Task: estimate the DFT-r2SCAN result for the scandium cobalt antimonide ScCoSb (F-43m, no. 216).
Answer: Co spin moment magnitude (with SOC) 0.95 μB

Task: estimate the DFT-r2SCAN result for the Co-Ni-Pt compound Co6NiPt5 (Immm, no. 71).
Answer: Co spin moment magnitude (with SOC) 2.16 μB, Ni spin moment magnitude (with SOC) 0.84 μB, Pt spin moment magnitude (with SOC) 0.37 μB and spin contribution to the total magnetic moment with SOC 14.74 μB per formula unit

Q: What does DFT-r2SCAN give for Ta2Co3P (P63/mmc)?
A: The Co spin moment magnitude (with SOC) is 0.15 μB and the spin contribution to the total magnetic moment with SOC is 0.74 μB per formula unit.

Q: What does DFT-r2SCAN give for the Mn-Pt-Sn compound Mn2Pt9Sn (P4/mmm, no. 123)?
A: The Mn spin moment magnitude (with SOC) is 4.08 μB and the spin contribution to the total magnetic moment with SOC is 9.41 μB per formula unit.

Q: What does DFT-r2SCAN give for the gadolinium uranium nitride Gd4UN5 (I4/m, no. 87)?
A: The Gd spin moment magnitude (with SOC) is 6.91 μB and the U spin moment magnitude (with SOC) is 1.11 μB.

Task: estimate the DFT-r2SCAN result for cubic Laves phase Fe2Yb.
Answer: Fe spin moment magnitude (with SOC) 2.69 μB

Task: estimate the r²SCAN+U result for the actinium iron hafnium oxide AcFeHfO5 (C2/c, no. 15).
Answer: Fe spin moment magnitude (with SOC) 3.77 μB

Task: estimate the DFT-r2SCAN result for the Fe-Pd-Pt compound Fe2PdPt (P4/mmm, no. 123).
Answer: Fe spin moment magnitude (with SOC) 3.28 μB, Pd spin moment magnitude (with SOC) 0.38 μB, Pt spin moment magnitude (with SOC) 0.43 μB and spin contribution to the total magnetic moment with SOC 7.08 μB per formula unit

Q: What does r²SCAN+U give for NiSn3P4O16 (Pm, no. 6)?
A: The Ni spin moment magnitude (with SOC) is 1.74 μB.

Q: What does r²SCAN+rVV10 give for the cesium protactinium uranium selenide Cs4Pa3USe12 (Im-3m, no. 229)?
A: The U spin moment magnitude (with SOC) is 1.18 μB.

Q: What does DFT-r2SCAN give for the Hf-Fe-Pt compound Hf2FePt (P4/mmm, no. 123)?
A: The Hf spin moment magnitude (with SOC) is 0.19 μB, the Fe spin moment magnitude (with SOC) is 1.80 μB and the spin contribution to the total magnetic moment with SOC is 1.06 μB per formula unit.

Task: estimate the DFT-r2SCAN result for the La-Cd-Tl compound La4Cd3Tl (R-3m, no. 166).
Answer: La spin moment magnitude (with SOC) 0.22 μB and spin contribution to the total magnetic moment with SOC 2.06 μB per formula unit